Calculated properties

C6 Cd1 N6 Pd1 in Fm3̄m, No. 225
functional: DFT (r2SCAN)
electron density of states mass: 5.3 m_e
effective density of conduction states at 300 K: 3.1e+20 per cm³
distance to the next conduction band: 0.11 eV
hole mass: 1.3 m_e
hole density of states mass: 9.5 m_e
effective density of valence states at 300 K: 7.3e+20 per cm³

Mn9 O16 Zn3 in P4̄m2, No. 115
functional: r2SCAN+U
mean Bader basin volume (Zn): 10.8 Å³
mean Bader basin volume (Mn): 8.4 Å³
mean Bader basin volume (O): 12.4 Å³